Simulation summary

a-Ga-Zn-O (Ga:Zn = 5:1) containing an H_i defect, 174-atom supercell, sample 8 by HSE06 (relaxed in HSE06) + transition-state theory with r2SCAN prefactors (remark: a learned potential made the glass; the activation energy is too high, to judge by measurements) -> log₁₀ Dq (cm² s⁻¹), q = +1, at 100 °C -18.7, log₁₀ Dq (cm² s⁻¹), q = +1, at 200 °C -14.9, log₁₀ Dq (cm² s⁻¹), q = +1, at 300 °C -12.4, log₁₀ Dq (cm² s⁻¹), q = +1, at 400 °C -10.7
H_i in amorphous InGaZnO₄ with a low mass density of 5.24 g/cm³, 168-atom supercell, sample 6 by HSE06 + transition-state theory with r2SCAN prefactors (remark: a learned potential made the glass; the activation energy is too high, to judge by measurements) -> lg(D / cm² s⁻¹) at 100 °C, Fermi level at EC, with trapping at charge -1 -20.9, lg(D / cm² s⁻¹) at 200 °C, Fermi level at EC, with trapping at charge -1 -16.8, lg(D / cm² s⁻¹) at 300 °C, Fermi level at EC, with trapping at charge -1 -14.1, lg(D / cm² s⁻¹) at 400 °C, Fermi level at EC, with trapping at charge -1 -12.3
interstitial H in amorphous In-Ga oxide (In:Ga = 1:1), mean over samples by DD-PBE0 + transition-state theory with r2SCAN prefactors (remark: a learned potential made the glass; the activation energy is too high, to judge by measurements) -> lg(D / cm² s⁻¹) at 100 °C, Fermi level at EC, with trapping at charge -1 -20.8, lg(D / cm² s⁻¹) at 200 °C, Fermi level at EC, with trapping at charge -1 -16.6, lg(D / cm² s⁻¹) at 300 °C, Fermi level at EC, with trapping at charge -1 -13.9, lg(D / cm² s⁻¹) at 400 °C, Fermi level at EC, with trapping at charge -1 -11.9
a-In-Zn-O (In:Zn = 5:1) containing an H_i defect, mean over samples by HISS + transition-state theory with r2SCAN prefactors (remark: a learned potential made the glass; the activation energy is too high, to judge by measurements) -> lg(D / cm² s⁻¹) at 100 °C, Fermi level at EC, with trapping at charge -1 -18.6, lg(D / cm² s⁻¹) at 200 °C, Fermi level at EC, with trapping at charge -1 -14.9, lg(D / cm² s⁻¹) at 300 °C, Fermi level at EC, with trapping at charge -1 -12.5, lg(D / cm² s⁻¹) at 400 °C, Fermi level at EC, with trapping at charge -1 -10.8
an O vacancy in amorphous In-Ga-Zn oxide (In:Ga:Zn = 3:1:2), 168-atom sample no. 4 by HISS + transition-state theory with r2SCAN prefactors (remark: a learned potential made the glass; not checked against measurements; corrected for the glass's own relaxation) -> log₁₀ Dq (cm² s⁻¹), q = +2, at 100 °C -27.6, log₁₀ Dq (cm² s⁻¹), q = +2, at 200 °C -21.9, log₁₀ Dq (cm² s⁻¹), q = +2, at 300 °C -18.1, log₁₀ Dq (cm² s⁻¹), q = +2, at 400 °C -15.5
an O vacancy in amorphous In-Ga-Zn oxide (In:Ga:Zn = 2:1:2), 161-atom sample no. 1 by HSE06 (relaxed in HSE06) + transition-state theory with r2SCAN prefactors (remark: a learned potential made the glass; not checked against measurements; corrected for the glass's own relaxation) -> log₁₀ Dq (cm² s⁻¹), q = +2, at 100 °C -18.5, log₁₀ Dq (cm² s⁻¹), q = +2, at 200 °C -15.1, log₁₀ Dq (cm² s⁻¹), q = +2, at 300 °C -12.9, log₁₀ Dq (cm² s⁻¹), q = +2, at 400 °C -11.3
a-Ga₂O₃:H_i, 180-atom supercell, sample 1 by DD-PBE0 + transition-state theory with r2SCAN prefactors (remark: a learned potential made the glass; the activation energy is too high, to judge by measurements) -> lg(D / cm² s⁻¹) at 100 °C, Fermi level at EC, with trapping at charge -1 -31.3, lg(D / cm² s⁻¹) at 200 °C, Fermi level at EC, with trapping at charge -1 -24.8, lg(D / cm² s⁻¹) at 300 °C, Fermi level at EC, with trapping at charge -1 -20.5, lg(D / cm² s⁻¹) at 400 °C, Fermi level at EC, with trapping at charge -1 -17.5
an O vacancy in amorphous Ga-Zn oxide (Ga:Zn = 1:1), 162-atom sample no. 6 by HISS + transition-state theory with r2SCAN prefactors (remark: a learned potential made the glass; not checked against measurements) -> lg(D / cm² s⁻¹) at 100 °C, Fermi level at EC, with trapping at charge 0 -42.3, lg(D / cm² s⁻¹) at 200 °C, Fermi level at EC, with trapping at charge 0 -33.6, lg(D / cm² s⁻¹) at 300 °C, Fermi level at EC, with trapping at charge 0 -27.9, lg(D / cm² s⁻¹) at 400 °C, Fermi level at EC, with trapping at charge 0 -24.0
V_O defect in amorphous In-Ga-Zn oxide, In/Ga/Zn = 1/1/4, 156-atom supercell, sample 6 by HISS + transition-state theory with r2SCAN prefactors (remark: a learned potential made the glass; not checked against measurements; corrected for the glass's own relaxation) -> lg(D / cm² s⁻¹) at 100 °C, Fermi level at EC, with trapping at charge 0 -28.2, lg(D / cm² s⁻¹) at 200 °C, Fermi level at EC, with trapping at charge 0 -22.7, lg(D / cm² s⁻¹) at 300 °C, Fermi level at EC, with trapping at charge 0 -19.1, lg(D / cm² s⁻¹) at 400 °C, Fermi level at EC, with trapping at charge 0 -16.5
oxygen vacancy in amorphous indium–gallium oxide (In:Ga atomic ratio 1:2), 180-atom supercell, sample 2 by r2SCAN + transition-state theory (remark: a learned potential made the glass; not checked against measurements; corrected for the glass's own relaxation) -> lg(D / cm² s⁻¹) at 100 °C, Fermi level at EC, with trapping at charge 0 -20.1, lg(D / cm² s⁻¹) at 200 °C, Fermi level at EC, with trapping at charge 0 -16.1, lg(D / cm² s⁻¹) at 300 °C, Fermi level at EC, with trapping at charge 0 -13.5, lg(D / cm² s⁻¹) at 400 °C, Fermi level at EC, with trapping at charge 0 -11.7
interstitial H in amorphous In-Ga-Zn oxide (In:Ga:Zn = 10:1:1), mean over samples by HSE06 + transition-state theory with r2SCAN prefactors (remark: a learned potential made the glass; the activation energy is too high, to judge by measurements) -> lg(D / cm² s⁻¹) at 100 °C, Fermi level at EC, with trapping at charge -1 -20.3, lg(D / cm² s⁻¹) at 200 °C, Fermi level at EC, with trapping at charge -1 -16.2, lg(D / cm² s⁻¹) at 300 °C, Fermi level at EC, with trapping at charge -1 -13.5, lg(D / cm² s⁻¹) at 400 °C, Fermi level at EC, with trapping at charge -1 -11.7
a-In-Ga-O (In:Ga = 3:1) containing an H_i defect, 180-atom supercell, sample 6 by HSE06 (relaxed in HSE06) + transition-state theory with r2SCAN prefactors (remark: a learned potential made the glass; the activation energy is too high, to judge by measurements) -> log₁₀ Dq (cm² s⁻¹), q = +1, at 100 °C -15.0, log₁₀ Dq (cm² s⁻¹), q = +1, at 200 °C -12.4, log₁₀ Dq (cm² s⁻¹), q = +1, at 300 °C -10.7, log₁₀ Dq (cm² s⁻¹), q = +1, at 400 °C -9.5
V_O defect in amorphous In-Ga-Zn oxide, In/Ga/Zn = 2/1/1, 171-atom supercell, sample 4 by HISS + transition-state theory with r2SCAN prefactors (remark: a learned potential made the glass; not checked against measurements; the highest saddle's energy is only estimated; corrected for the glass's own relaxation) -> log₁₀ Dq (cm² s⁻¹), q = +2, at 100 °C -16.4, log₁₀ Dq (cm² s⁻¹), q = +2, at 200 °C -13.3, log₁₀ Dq (cm² s⁻¹), q = +2, at 300 °C -11.3, log₁₀ Dq (cm² s⁻¹), q = +2, at 400 °C -10.0
V_O defect in amorphous In-Ga-Zn oxide, In/Ga/Zn = 2/3/1, 174-atom supercell, sample 8 by r2SCAN + transition-state theory (remark: a learned potential made the glass; not checked against measurements; corrected for the glass's own relaxation) -> lg(D / cm² s⁻¹) at 100 °C, Fermi level at EC, with trapping at charge 0 -17.7, lg(D / cm² s⁻¹) at 200 °C, Fermi level at EC, with trapping at charge 0 -14.4, lg(D / cm² s⁻¹) at 300 °C, Fermi level at EC, with trapping at charge 0 -12.3, lg(D / cm² s⁻¹) at 400 °C, Fermi level at EC, with trapping at charge 0 -10.8